Calculated properties

compound & space group & case & functional & remark & formation energy [eV] \\
\hline
Zr4RuPd & P4/mmm & neutral vacancy on the Zr sublattice (VZr) (13-fold site), 24-atom supercell, referenced to the pure elements & SevenNet-0 (machine-learned potential) & - & 2.47 \\
Ba4CaAl5Sn & P-6m2 & neutral vacancy on the Al sublattice (VAl) (3-fold site), 33-atom supercell, referenced to the pure elements & HSE06 & doubtful: it includes the strain energy of another functional's geometry & 1.07 \\
CsCl-type YAl & - & neutral Al on the Y site (AlY), 32-atom supercell, Al-rich conditions & vdW-DF-cx & doubtful: it includes the strain energy of another functional's geometry & 0.27 \\
RuCu4Al5 & Cm & neutral Cu on the Al site (CuAl) (next to 5 Cu and 1 Ru), 30-atom supercell, referenced to the pure elements & HSE06 & doubtful: it includes the strain energy of another functional's geometry & 0.85 \\
BaNi4Au8 & I4/mmm & neutral interstitial B atom (B_i), 26-atom supercell, referenced to the pure elements & r²SCAN+rVV10 & - & 0.87 \\
Sc2BiSbTe6 & Cm & neutral vacancy on the Te sublattice (VTe) (site 4 of 6), 30-atom supercell, referenced to the pure elements & HSE06+D3(BJ) & doubtful: it includes the strain energy of another functional's geometry & 3.06 \\
K2IrF6 & P-3m1 & neutral interstitial H atom (H_i), 27-atom supercell, referenced to the pure elements & r²SCAN & - & -0.21 \\
GaP & R-3m & neutral P vacancy, 28-atom cell, P-rich & SevenNet-0 (machine-learned potential) & - & 1.68 \\
LaGaOSe2 & Pca21 & neutral vacancy on the O sublattice (VO), 40-atom supercell, referenced to the pure elements & SevenNet-l3i5 (machine-learned potential) & - & 4.35 \\
Ca2LaCu4Si4 & Immm & neutral Cu on the Si site (CuSi) (3-fold site), 33-atom supercell, referenced to the pure elements & SevenNet-l3i5 (machine-learned potential) & - & 1.33 \\
Ta2W2VC5 & I4/mmm & neutral vacancy on the W sublattice (v_W), 50-atom supercell, referenced to the pure elements & r²SCAN & - & 0.66 \\
Ag14InSn & P4/mmm & neutral vacancy on the Ag sublattice (VAg) (site 1 of 5), 32-atom supercell, referenced to the pure elements & LDA & doubtful: it includes the strain energy of another functional's geometry & 1.46 \\
Sr2Pd4SnSb3 & P-4m2 & neutral vacancy on the Sb sublattice (VSb) (5-fold site), 30-atom supercell, referenced to the pure elements & MS-B86bl & doubtful: it includes the strain energy of another functional's geometry & 2.76 \\
Ti2S3 & P-31c & neutral vacancy on the Ti sublattice (VTi) (site 3 of 3), 40-atom supercell, Ti-rich conditions & LDA & doubtful: it includes the strain energy of another functional's geometry & 4.10 \\
CaCuAs & P-6m2 & neutral interstitial O atom (O_i), 24-atom supercell, referenced to the pure elements & r²SCAN & - & -3.02 \\
A15 Nb3Sb & - & neutral vacancy on the Sb sublattice (VSb), 32-atom supercell, Sb-rich conditions & optB88-vdW & doubtful: it includes the strain energy of another functional's geometry & 4.46 \\
Au7AgIn6Sn2 & Pmm2 & neutral In interstitial (In_i), 32-atom supercell, referenced to the pure elements & PET-OMat-S (machine-learned potential) & - & 1.31 \\
W2B & I4/mcm & neutral vacancy on the W sublattice (VW), 24-atom supercell, W-rich conditions & PBEsol & - & 2.90 \\
Fr2Ni3S4 & Fmmm & neutral vacancy on the Fr sublattice (VFr), 36-atom supercell, referenced to the pure elements & r²SCAN & - & 2.55 \\
RuPt2CuAl8 & P422 & neutral vacancy on the Pt sublattice (VPt) (next to 8 Al and 2 Cu), 24-atom supercell, referenced to the pure elements & r²SCAN-L & - & 2.41 \\
Mg2AgGa8 & P4/mmm & neutral Ga-on-Mg antisite, 33-atom cell, from the pure elements & MS-PBEl & doubtful: it includes the strain energy of another functional's geometry & 0.64 \\
GaGe2Sb & I-42d & neutral interstitial Li atom (Li_i), 32-atom supercell, referenced to the pure elements & SevenNet-0 (machine-learned potential) & - & -0.73 \\
ScVFe4 & F-43m & neutral vacancy on the Fe sublattice (v_Fe), 24-atom supercell, referenced to the pure elements & r²SCAN & doubtful & 2.23 \\
NbW2S3Se3 & P3m1 & neutral vacancy on the Se sublattice (VSe) (site 1 of 3), 36-atom supercell, referenced to the pure elements & PET-OMat-S (machine-learned potential) & doubtful: it includes the strain energy of another functional's geometry & 2.03 \\